Simulation summary

Compound & Symmetry & System & Theory & Result \\
\hline
beryllium cadmium sulfide BeCd$_6$S$_7$ & R3, rhombohedral & - & HSE06 & computed smallest direct gap 2.453 eV; hole mass (harmonic mean over directions) 0.413 m_e \\
lead zirconate (PbZrO$_3$) & Amm2, orthorhombic & sheared by +1.5% between the [100] and [010] axes & GW (G₀W₀@HSE06) & computed smallest direct gap 4.297 eV \\
SiSn & I-4 & +1.6% biaxial strain in the (001) plane, other dimensions held & HSE06 & computed smallest direct gap 1.194 eV; energy relative to the unstrained cell 6.275 meV/atom; mean in-plane stress, positive in tension 2.257 GPa \\
Anh-B (Mg$_{14}$Si$_5$O$_{24}$) & - & (001)-plane biaxial strain: +2% & HSE06 & computed smallest direct gap 6.448 eV; energy relative to the unstrained cell 8.101 meV/atom; mean in-plane stress, positive in tension 6.458 GPa \\
C$_6$H$_{10}$N$_2$O$_4$ & Ibam, orthorhombic & at 2 GPa & r2SCAN & computed smallest direct gap 1.739 eV \\
SnGe$_2$C$_3$Si$_2$ & P1, triclinic & biaxially strained by +2.4% in the (001) plane, cell otherwise fixed & HSE06 & computed smallest direct gap 0.561 eV; energy relative to the unstrained cell 16.88 meV/atom; mean in-plane stress, positive in tension 7.611 GPa \\
C$_4$Te$_6$ & P2$_1$/c, monoclinic & at 2 GPa & r²SCAN+D3(BJ) & computed smallest direct gap 0.397 eV \\
C$_{14}$H$_{14}$N$_4$O$_4$ & P$\bar{1}$, triclinic & at 2 GPa & LDA & computed smallest direct gap 1.444 eV \\
Pb$_3$AsO$_4$F$_3$ & P1, triclinic & - & HSE06 & computed smallest direct gap 4.987 eV \\
C$_5$RuSe$_5$ & C2/c, monoclinic & at 8 GPa & BEEF-vdW & computed smallest direct gap 0.670 eV \\
rhombohedral bismuth ferrite & - & sheared by +3.6% between the [0001] and [11$\bar{2}$0] axes & r²SCAN+rVV10 & computed smallest direct gap 1.907 eV \\
TlGaSeTe & P-6m2 & - & HSE06+D3(BJ) & computed smallest direct gap 0.267 eV \\
C$_3$H$_5$I$_5$NNb & Pna2$_1$, orthorhombic & - & HISS & computed smallest direct gap 1.917 eV \\
lutetium sulfide (Lu$_2$S$_3$) & R$\bar{3}$m, rhombohedral & - & r²SCAN+rVV10 & computed smallest direct gap 2.985 eV \\
IrTeF & P3m1, trigonal & - & DD-PBE0 & computed smallest direct gap 2.077 eV \\
MgLa2GeO6 & R-3 & -3% biaxial strain in the (0001) plane & DD-PBE0 & computed smallest direct gap 6.428 eV \\